Task: estimate the PBEsol result for In3GaAsPSb2 in Cm, #8 (-0.5% (001) biaxial strain).
Answer: lowest q = 0 optical phonon frequency ν_opt (minus sign if imaginary) 33.70 1/cm

Task: estimate the PBEsol result for TiNi6P4 in P-6m2, #187.
Answer: volume 11.4 A^3/atom